CoCs2Mn2Te4 [P4222] / r2SCAN+rVV10 / D_calc 5.20 g/cm3 / energy relative to competing phases 37 meV/atom / atomisation energy per atom 3.39 eV/atom
BaBeO4Si [F-43m] / DFT (r2SCAN) / formation enthalpy -3.15 eV/atom